formula, symmetry, functional, result
Ca4Rh, "Cmce, #64", r2SCAN+rVV10, Ca 3d partial density of states at the Fermi level per eV per Ca atom 0.46; Rh 4d partial density of states at the Fermi level per eV per Rh atom 0.099
GdCrF6, "R-3, #148", HSE06, maximum absolute site-projected moment within Gd spheres 6.85 μ_B; maximum absolute site-projected moment within Cr spheres 2.43 μ_B
Na3MnTi2Se6, "P-1, #2", r²SCAN, V_zz(Mn) 2.36 ×10²¹ V/m²; quadrupole asymmetry parameter for manganese 0.18; absolute value of eQV_zz/h at the manganese nucleus 18.9 MHz; highest Mn NQR frequency 5.62 MHz; V_zz(Ti) 2.43 ×10²¹ V/m²; quadrupole asymmetry parameter for titanium 0.84
Rb2Zr(AsO4)2, "P-3, #147", r²SCAN, energy above the hull (EAH) 0.0 meV/atom; cohesive energy per atom 4.92 eV per atom; ρ 3.74 g/cc